{"compound": "Cd3 S1 Se2", "space_group": "P3m1, no. 156", "system": "antimony-for-selenium substitution (Sb(Se)) (site 4 of 4), with 8.33% antimony", "method": "r2SCAN", "a-axis lattice constant [Å]": 4.281, "cell length c [Å]": 21.19, "avg. dopant–NN distance (4 neighbors) [Å]": 2.756, "relative change in mean atomic volume [%]": 1.041}
{"compound": "calcium zirconium iridium silicide CaZrIr4Si4", "space_group": "P4/mmm, no. 123", "system": "bismuth-for-silicon substitution (Bi(Si)) (site 2 of 2), 1/16 substitution", "method": "r2SCAN", "a-axis lattice constant [Å]": 4.043, "cell length c [Å]": 10.05, "avg. dopant–NN distance (5 neighbors) [Å]": 2.659, "relative change in mean atomic volume [%]": 2.444}
{"compound": "niobium vanadium nitride Nb3VN4", "space_group": "P3m1, no. 156", "method": "r2SCAN", "a-axis lattice constant [Å]": 3.139, "cell length c [Å]": 11.69, "calculated density [g cm⁻³]": 6.421, "mean nearest-neighbour distance [Å]": 1.938, "shortest interatomic contact [Å]": 1.849}
{"compound": "Zr3Ti3GaSb2", "space_group": "P-62m", "system": "Hf substituting for Ti, 16.7% Hf", "method": "r2SCAN", "a-axis lattice constant [Å]": 7.302, "cell length c [Å]": 3.930, "avg. dopant–NN distance (12 neighbors) [Å]": 3.051, "relative change in mean atomic volume [%]": 1.387}
{"compound": "scheelite ZrGeO4", "system": "nickel-for-germanium substitution (Ni(Ge)), 1/4 substitution", "method": "r2SCAN", "a-axis lattice constant [Å]": 4.885, "cell length c [Å]": 10.60, "avg. dopant–NN distance (4 neighbors) [Å]": 1.823, "relative change in mean atomic volume [%]": 0.564}
{"compound": "Fe3CoPtNi3 intermetallic", "space_group": "Pmm2, no. 25", "method": "r2SCAN", "a-axis lattice constant [Å]": 3.509, "b lattice parameter [Å]": 3.666, "cell length c [Å]": 7.341, "calculated density [g cm⁻³]": 10.51, "mean nearest-neighbour distance [Å]": 2.496, "average distance from Pt to its 12 nearest neighbors [Å]": 2.586}
{"compound": "Ge1 O8 Zr3", "space_group": "I-42m, no. 121", "system": "iron-for-germanium substitution (Fe(Ge)), 1/4 substitution", "method": "HSE06", "a-axis lattice constant [Å]": 5.011, "cell length c [Å]": 10.46, "avg. dopant–NN distance (4 neighbors) [Å]": 1.792, "relative change in mean atomic volume [%]": 0.435}
{"compound": "palladium nickel antimonide Pd2NiSb6", "space_group": "P-31m, no. 162", "method": "r2SCAN", "a-axis lattice constant [Å]": 6.668, "cell length c [Å]": 5.422, "calculated density [g cm⁻³]": 7.971, "mean nearest-neighbour distance [Å]": 2.621, "shortest interatomic contact [Å]": 2.603}
{"compound": "Ba2NbMoO6", "space_group": "Fm-3m", "system": "Sc substituting for Mo, 1 in 4", "method": "r2SCAN", "a-axis lattice constant [Å]": 8.211, "avg. dopant–NN distance (6 neighbors) [Å]": 2.107, "relative change in mean atomic volume [%]": 0.165}
{"compound": "Pb3 S2 Se1", "space_group": "Cm, no. 8", "system": "nitrogen-for-selenium substitution (N(Se)) (site 2 of 2), 1/6 substitution", "method": "r2SCAN", "a-axis lattice constant [Å]": 16.79, "b lattice parameter [Å]": 4.123, "cell length c [Å]": 10.45, "avg. dopant–NN distance (6 neighbors) [Å]": 2.936, "relative change in mean atomic volume [%]": -3.298}
{"compound": "gold tin antimonide Au3Sn2Sb2", "space_group": "P-1, no. 2", "method": "PBEsol", "a-axis lattice constant [Å]": 4.359, "b lattice parameter [Å]": 6.728, "cell length c [Å]": 6.803, "calculated density [g cm⁻³]": 10.69, "mean nearest-neighbour distance [Å]": 2.738, "average distance from Au to its 7 nearest neighbors [Å]": 2.833}
{"compound": "gold tin antimonide Au4Sn3Sb", "space_group": "Pmm2, no. 25", "method": "r2SCAN", "remark": "doubtful: the k-mesh, or the interpolation on it, may be too coarse", "a-axis lattice constant [Å]": 4.012, "b lattice parameter [Å]": 4.077, "cell length c [Å]": 10.89}
{"compound": "ordered CdS0.5Te0.5", "space_group": "Pm, no. 6", "system": "silver-for-cadmium substitution (Ag(Cd)) (site 4 of 6), 1/12 substitution", "method": "r2SCAN", "a-axis lattice constant [Å]": 7.537, "b lattice parameter [Å]": 4.348, "cell length c [Å]": 10.89, "avg. dopant–NN distance (4 neighbors) [Å]": 2.698, "relative change in mean atomic volume [%]": -1.304}
{"compound": "TaC", "space_group": "P-62m", "experiment": "TaC (fcc, Fm-3m): density 14.5 g/cm³", "method": "r2SCAN", "a-axis lattice constant [Å]": 5.304, "cell length c [Å]": 2.997, "calculated density [g cm⁻³]": 13.16, "mean nearest-neighbour distance [Å]": 2.164, "average distance from C to its 5 nearest neighbors [Å]": 2.190}
{"compound": "cesium thallium vanadium selenide Cs2TlVSe4", "space_group": "I-42m, no. 121", "system": "cadmium-for-thallium substitution (Cd(Tl)), 1/4 substitution", "method": "r2SCAN", "a-axis lattice constant [Å]": 8.624, "cell length c [Å]": 7.592, "avg. dopant–NN distance (4 neighbors) [Å]": 2.737, "relative change in mean atomic volume [%]": -2.051}
{"compound": "CuC2N3", "space_group": "Cmcm", "system": "Co substituting for Cu, 1 in 8", "method": "r2SCAN+D3(BJ)", "a-axis lattice constant [Å]": 3.394, "b lattice parameter [Å]": 5.783, "cell length c [Å]": 15.49, "avg. dopant–NN distance (2 neighbors) [Å]": 1.843, "relative change in mean atomic volume [%]": -1.339}
{"compound": "hafnon (HfSiO4)", "experiment": "a = 6.581 Å (zircon type (hafnon), synthetic), density 6.97 g/cm³ (hafnon, calculated from X-ray cell, synthetic)", "method": "r2SCAN", "a-axis lattice constant [Å]": 6.556, "cell length c [Å]": 5.966, "calculated density [g cm⁻³]": 7.010, "mean nearest-neighbour distance [Å]": 1.704, "shortest interatomic contact [Å]": 1.624}
{"compound": "cobalt nickel boride Co7NiB8", "space_group": "Pm, no. 6", "method": "PBEsol", "a-axis lattice constant [Å]": 5.176, "b lattice parameter [Å]": 3.020, "cell length c [Å]": 7.741}
{"compound": "Ga2Te5", "space_group": "I4/m", "experiment": "a = 7.913, c = 6.848 Å (tetragonal)", "method": "r2SCAN", "a-axis lattice constant [Å]": 8.143, "cell length c [Å]": 6.917}
{"compound": "lithium thallium zinc selenide LiTlZnSe2", "space_group": "P3m1, no. 156", "system": "antimony-for-selenium substitution (Sb(Se)) (next to 1 Li and 3 Zn), 1/12 substitution", "method": "r2SCAN+rVV10", "a-axis lattice constant [Å]": 4.180, "cell length c [Å]": 7.786, "avg. dopant–NN distance (4 neighbors) [Å]": 2.686, "relative change in mean atomic volume [%]": 0.476}
{"compound": "MoPt2Ge3", "space_group": "Pmc21", "method": "r2SCAN", "a-axis lattice constant [Å]": 3.617, "b lattice parameter [Å]": 9.394, "cell length c [Å]": 5.625}
{"compound": "palladium selenide Pd3Se4", "space_group": "R-3m, no. 166", "system": "phosphorus-for-selenium substitution (P(Se)) (site 1 of 2), 1/16 substitution", "method": "r2SCAN+D3(BJ)", "a-axis lattice constant [Å]": 3.742, "cell length c [Å]": 33.22, "avg. dopant–NN distance (3 neighbors) [Å]": 2.400, "relative change in mean atomic volume [%]": -1.030}
{"compound": "Fe3Pt2Ni7", "space_group": "P4/mmm", "method": "r2SCAN", "a-axis lattice constant [Å]": 3.624, "cell length c [Å]": 10.79}
{"compound": "La1 Po1", "space_group": "Fm-3m, no. 225", "method": "r2SCAN", "a-axis lattice constant [Å]": 6.646, "calculated density [g cm⁻³]": 7.870, "mean nearest-neighbour distance [Å]": 3.323, "average distance from Po to its 6 nearest neighbors [Å]": 3.323}